DFT results

r2SCAN gives hexagonal Ca$_2$Ti$_3$O$_8$ in P6$_3$mc a density of 3.53 g/cm³.
r2SCAN gives tetragonal W$_2$Ru$_5$GaB$_2$ in P4/mbm a plasma frequency of 3.31 eV, a rms Fermi velocity of 4.76 ×10⁵ m/s, a resistivity times mean free path of 23.1 ×10⁻¹⁶ Ω m², a lowest plasma frequency of 1.23 eV, a highest plasma frequency of 5.46 eV and a resistivity times mean free path along best axis of 8.99 ×10⁻¹⁶ Ω m².